Within PBEsol, Sb substituting for Po in FrLiZnPo2 (I-4m2) (1 in 10) is found to have a theoretical energy of the lowest unoccupied state relative to the highest occupied state of 0.016 eV.

ZrCoSi3 (Cmmm) was studied in PBEsol, where its bulk modulus K equals 164 GPa.

zinc blende MgTe was studied in PBEsol, where its reciprocal of the direction-averaged inverse hole effective mass equals 0.404 m_0 and its highest Γ-point phonon frequency of the simulation cell equals 282.2 cm-1.

Within r²SCAN, Ir3PtGa4 (No. 123) is found to have an electronic DOS in a window of about ±0.4 eV centered on the Fermi energy of 0.233 states/eV per atom.

Within r²SCAN, an I-on-Te substitution (I_{Te}) in Cd2Zn2Se3Te (No. 5) (1 in 4) is found to have a substitution energy of 1.07 eV.

Within HSEsol, a sheet of Sn2Ge2S3Se5 (No. 6) (2 layers) (remark: doubtful) is found to have a valence band maximum below the vacuum level of 6.60 eV.

Within PET-OMat-S (machine-learned potential), Zr4Pt4Si3Ge (No. 6) is found to have an aggregate shear-wave velocity V_S of 2.868 km/s and a Debye temperature Θ_D from the average sound velocity of 372.1 K.

A (100) slab of HfNb2VC4 (No. 139) (8.9 Å film) was studied in r²SCAN, where its surface energy equals 1.43 J m-2.

Ca6O5F (No. 12) was studied in LDA, where its electronic DOS in a window of about ±0.4 eV centered on the Fermi energy equals 0.190 states/eV per atom.

Mg2Co4AsP3 (Amm2) was studied in MACE-MPA-0 (machine-learned potential), where its volume equals 13.3 A^3/atom.

Within PBEsol, a (10-11) slab of VMo6 (No. 166) (3.7 Å film) is found to have a surface energy of 3.38 J m-2.

Within r²SCAN, a (110) slab of Hf2CrIn (No. 123) (11.5 Å film) is found to have a theoretical band gap of 0.00 eV.

Within MS0, CsLiMnTe2 (I-4m2) (remark: not the ground state) is found to have a theoretical widest gap in the density of states around E_F of 1.397 eV and a theoretical energy of the lowest unoccupied state relative to the highest occupied state of 1.397 eV.

Within HSE06@PBE, a (010) slab of ordered Si0.5Ge0.5 (No. 8) (7.9 Å film, hydrogen-capped) is found to have a valence band maximum below the vacuum level of 4.92 eV.

Within PBEsol, a Si-on-C substitution (Si_{C}) in Hf6C (No. 162) (1 in 4) is found to have an electronic DOS in a window of about ±0.4 eV centered on the Fermi energy of 0.876 states/eV per atom.

Mn2TiSe4 (No. 1) was studied in r²SCAN, where its lattice constant a equals 3.700 Å, its b equals 6.588 Å and its cell parameter along the c axis equals 7.139 Å.